HISS run on Si on Hf's site near the interface of monoclinic HfO2(001) on amorphous SiO2, interface 2 + 0.4 Å into m-HfO2, 7 oxygen neighbours (remark: one site in one model; a metastable level in HSE06; includes a wider rearrangement of the stack; involves a charge at which the stack's own anions bond to each other; the same calculation in HSE06 missed its lab check) finished: CTL (+2/+1) relative to the m-HfO2 VBM = 2.14 eV